1. Ta$_{2}$Mo$_{9}$ (space group P$\bar{1}$): BEEF-vdW electronic DOS in a window of about ±0.4 eV centered on the Fermi energy 0.525 states/eV per atom
2. SnPtGe (space group F$\bar{4}$3m): MS-B86bl electronic DOS in a window of about ±0.4 eV centered on the Fermi energy 0.394 states/eV per atom
3. TaRh(101) slab (space group P4/mmm), 4.6 Å thick film: MVS calculated band-gap energy 0.0 eV; vs expt.: bulk TaRh (phase not stated): band gap 0 eV (a metal, no gap)
4. Cs$_{2}$CuMnI$_{6}$ (space group I4/mmm): r2SCAN+rVV10 maximum atom-resolved spin moment 4.342 μ_B
5. AgCu4Bi (space group F-43m), Ni substituting for Cu, 1 in 16: r2SCAN electronic DOS in a window of about ±0.4 eV centered on the Fermi energy 0.324 states/eV per atom
6. MgAu$_{4}$CuAl$_{2}$(10$\bar{1}$0) slab (space group R$\bar{3}$m), 5.1 Å thick film: r2SCAN (remark: doubtful: the cells may differ in a second way, such as a distortion that only some of them made, so their differences needn't come from the stated change) E$_{vac}$ − E$_{F}$ 4.5 eV
7. MnZnF$_{4}$ (space group P2$_{1}$/c): HSE06 (remark: not the ground state) mean atomic volume 13 Å^3/atom
8. Au$_{2}$In$_{3}$Sb (space group P$\bar{4}$m2), Pb$_\text{In}$ defect (site 3 of 3), with 8.33% lead: r2SCAN electronic DOS in a window of about ±0.4 eV centered on the Fermi energy 0.345 states/eV per atom
9. MgFeAlO$_{4}$ (space group Imma), Va$_\text{Mg}^{0}$ defect, 28-atom simulation cell: PBEsol total spin magnetic moment of the cell 0.003 μ_B, maximum atom-resolved spin moment 3.847 μ_B
10. BaAg$_{2}$Sn$_{2}$(100) slab (space group I4/mmm), 4.8 Å thick film: HSE06 (remark: doubtful: it includes the strain energy of another functional's geometry) surface energy 0.7 J/m^2
11. UPt3 (space group P63/mmc), (0001) surface, 7.4 Å film: HSE06 net magnetization 0.4 μB/atom
12. La8Ge5As (space group I-4), neutral Ge vacancy (site 1 of 2), 28-atom cell, from the pure elements: r2SCAN+SOC (remark: doubtful: it includes the strain energy of another functional's geometry) formation enthalpy 3.0 eV
13. GeSi$_{5}$C$_{5}$Sn (space group P3), P$_\text{Si}$ defect (site 1 of 3), 1 out of 15: PET-OMat-S (machine-learned potential) substitution energy E$_{sub}$ 0.9 eV
14. Cd3Zn3S2Se4 (space group Cm), Al substituting for Zn (site 2 of 3), 1 in 9: r2SCAN substitution energy E$_{sub}$ 0.8 eV
15. RhCo$_{2}$Ni$_{3}$Al$_{6}$ (space group P4/mmm), Va$_\text{Co}^{0}$ defect, 48-atom simulation cell: r2SCAN+rVV10 electronic DOS in a window of about ±0.4 eV centered on the Fermi energy 0.378 states/eV per atom, near-E$_{F}$ spin polarization 5.17 %, total spin magnetic moment of the cell 5.859 μ_B, maximum atom-resolved spin moment 0.939 μ_B
16. AuCoS$_{2}$ (space group R$\bar{3}$m): PBEsol mean atomic volume 16 Å^3/atom